Calculated properties

## Mg4S5O3 (R3)
MACE-MPA-0+D3(BJ) (machine-learned potential) results
polycrystalline transverse sound velocity: 3.342 km/s
ΘD (elastic): 453.4 K